First-principles data

## wurtzite AlN (P63mc), S on N's site next to Sc on Al's site, charge +1, atom: S with 3 Al at 2.20 Å and 1 Sc at 2.42 Å, part of the defect
PBEsol ΔSCF on r2SCAN geometries results
remark: such values missed their lab check, which had only other elements
core-level S 2p binding-energy shift (relative to S on N's site at charge +1): -0.12 eV

## alpha-gallium mononitride, $\mathrm{Li_{Ga}}$–$\mathrm{S_{N}}$ complex, charge -1, atom: S with 1 Li at 2.22 Å and 3 Ga at 2.22 to 2.23 Å, part of the defect
HSE06 ΔSCF on r2SCAN geometries results
remark: such values missed their lab check, which had only other elements
core-level S 2p binding-energy shift (relative to S on N's site at charge +1): -1.38 eV

## monoclinic hafnium(IV) oxide, $\mathrm{Nb_{Hf}}$–$\mathrm{S_{O}}$ complex, charge +1, on the O site with 3 Hf at 2.04 to 2.14 Å, atom: S with 1 Nb at 2.32 Å, 4 Hf at 2.41 to 3.19 Å and 9 O at 2.64 to 2.99 Å, part of the defect
HSE06 ΔSCF on r2SCAN geometries results
remark: such values missed their lab check, which had only other elements
core-level S 2p binding-energy shift (relative to S on O's site at charge 0): 0.52 eV

## a-SiO$_{2}$ on monolayer MoS$_{2}$, S atom (bonded to 1 F at 1.57 Å and 3 Mo at 2.33 to 2.34 Å; bonded to the added F; 1.8 Å into the monolayer MoS2 from the interface) at an S vacancy with added 2 F (charge +2; 1.2 Å into the monolayer MoS2 from the interface) in a stack
r2SCAN ΔSCF on HSE06+D3(BJ) geometries results
remark: atoms' shifts narrowly missed their lab check; one small model of the interface; a final state kept from drawing electrons into an empty level
core-level S 2p binding-energy shift (relative to the mean line inside the monolayer MoS2 without the defect): 3.76 eV

## cubic zinc monosulfide, $\mathrm{Na_{Zn}}$–$\mathrm{V_{S}}$ complex, charge +1, atom: S with 3 Zn at 2.28 to 2.30 Å and 1 Na at 2.63 Å, 2.6 Å from the defect
HSE06 ΔSCF on r2SCAN geometries results
remark: such values missed their lab check, which had only other elements
core-level S 2p binding-energy shift (relative to the perfect crystal): -0.30 eV

## 3C-gallium monophosphide, $\mathrm{Mg_{Ga}}$–$\mathrm{S_{P}}$ complex, charge 0, atom: S with 3 Ga at 2.41 Å and 1 Mg at 2.47 Å, part of the defect
HSE06 ΔSCF on r2SCAN geometries results
remark: such values missed their lab check, which had only other elements; one k-point can split like atoms by about 0.3 eV
core-level S 2p binding-energy shift (relative to S on P's site at charge +1): -0.48 eV

## 2H-moly disulfide, $\mathrm{V_{Mo}}$–$\mathrm{H_{i}}$ complex, 2H polytype, at the measured lattice, charge -3, atom: S with 1 H at 1.36 Å and 2 Mo at 2.43 Å, 1.4 Å from the defect
PBEsol ΔSCF on r2SCAN geometries results
remark: such values missed their lab check, which had only other elements; an unsure alignment
core-level S 2p binding-energy shift (relative to the perfect crystal): -0.50 eV

## BN (F-43m), S on N's site next to Si on B's site, charge 0, atom: S with 3 B at 1.78 to 1.79 Å and 1 Si at 2.12 Å, part of the defect
HSE06 ΔSCF on r2SCAN geometries results
remark: such values missed their lab check, which had only other elements
core-level S 2p binding-energy shift (relative to S on N's site at charge +1): -1.29 eV

## C (Fd-3m), S on C's site next to S on C's site, charge -2, atom: S with 5 C at 1.79 to 1.94 Å and 1 S at 2.34 Å, part of the defect
r2SCAN ΔSCF results
remark: such values missed their lab check, which had only other elements; one k-point can split like atoms by about 0.3 eV
core-level S 2p binding-energy shift (relative to S on C's site at charge +2): -6.81 eV
initial-state part of the S 2p shift (relative to S on C's site at charge +2): -6.46 eV
final-state (screening) part of the S 2p shift (relative to S on C's site at charge +2): -0.35 eV

## a-HfO$_{2}$ on monolayer MoS$_{2}$, S atom (bonded to 3 Hf at 2.48 to 3.02 Å; 0.6 Å from the defect's centre; 0.5 Å into the amorphous HfO2 from the interface) at an O vacancy (charge 0; 1.1 Å into the amorphous HfO2 from the interface) in a stack
HSE06 ΔSCF on HSE06+D3(BJ) geometries results
remark: atoms' shifts narrowly missed their lab check; one small model of the interface; includes a wider rearrangement of the stack; atoms move off their sites
core-level S 2p binding-energy shift (relative to the same atom without the defect): -2.21 eV

## monoclinic gallium sesquioxide, $\mathrm{S_{O}}$–$\mathrm{S_{O}}$ complex, charge +2, on the O site with 3 Ga at 1.84 to 1.94 Å, atom: S with 1 S at 2.06 Å and 3 Ga at 2.27 to 2.60 Å, part of the defect
r2SCAN ΔSCF results
remark: such values missed their lab check, which had only other elements
core-level S 2p binding-energy shift (relative to S on O's site at charge 0): 2.47 eV
initial-state part of the S 2p shift (relative to S on O's site at charge 0): 2.57 eV
final-state (screening) part of the S 2p shift (relative to S on O's site at charge 0): -0.10 eV